DFT results

When TaMoNiAl (F-43m, No. 216) (uniaxial strain ∥ [001]: +1.5%) is calculated with TPSS, the density of states within about 0.2 eV of the Fermi level is 0.480 states/eV per atom, the mean Fermi velocity is 2.233 10⁵ m/s, the energy relative to the unstrained cell is 1.807 meV/atom and the uniaxial stress, positive in tension is 2.656 GPa. We ran MACE-MPA-0 (machine-learned potential) on SrVNiAs2 (I-4m2, No. 119) and found that its bulk modulus is 60 GPa. When HfZrSeO5 (Pm) is calculated with r²SCAN+D3(BJ), the electron effective mass is 0.55 m_e. We ran r2SCAN meta-GGA on Pb4SO3 (P-43m) (remark: doubtful: the gap is so narrow that the bands may be crossed or inverted) and found that its calculated smallest direct gap is 0.295 eV. When C6H4BClF3AsO2 (C2/c, No. 15) is calculated with r²SCAN+D3(BJ)-ATM (remark: without LO-TO splitting), the highest zone-center phonon is 3701 cm-1. When Mg4SnTe5 (Imm2, No. 44) is calculated with HSE06 hybrid DFT, the calculated smallest direct gap is 2.015 eV. When SrCoF4 (Cmcm, No. 63) is calculated with r2SCAN meta-GGA, the formation energy is -3.1 eV/atom. When Fe3Pt2PdNi6 (Pmm2) (at 7.5 GPa) is calculated with r²SCAN-L, the density of states within about 0.4 eV of the Fermi level is 0.810 states/eV per atom, the spin polarisation near the Fermi level is -61.23 % and the largest spin moment on one atom is 3.053 μB. We ran r2SCAN meta-GGA on AgCo4 (I4/m, No. 87) (remark: doubtful: it includes the strain energy of another functional's geometry) and found that its formation energy is 0.3 eV/atom. We ran DFT-LDA on VMo3 (Fm-3m, No. 225) and found that its calculated band gap is 0.0 eV. We ran DFT (PBEsol) on YScInN3 (Imm2, No. 44) (uniaxial strain ∥ [001]: +1.5%) and found that its electron effective mass is 0.38 m_e. We ran rVV10 on gallium oxybromide (GaOBr) (Pmmn, No. 59) and found that its shear modulus (Hill average) is 25.18 GPa, its Young's modulus (Hill average) is 63.83 GPa and its Poisson's ratio (Hill average) is 0.267. When AuAgCu6In4 (P3m1) is calculated with r2SCAN meta-GGA, the formation energy is 0.0 eV/atom. We ran PET-OMat-S+D3(BJ) (machine-learned potential) on Cs2NaSbClF5 (I4mm) and found that its volume is 21 Å³/atom. When Zr3TiO8 (P-43m, No. 215) (-1.2% (001) biaxial strain) is calculated with rigid-ion Morse (force field), the energy relative to the unstrained cell is 5.959 meV/atom and the mean in-plane stress, positive in tension is -7.354 GPa. We ran r²SCANh on Hf2Zr2S5Se3 (Pm, No. 6) (shear strain of +4.5% between the [100] and [010] directions) and found that its calculated smallest direct gap is 1.315 eV.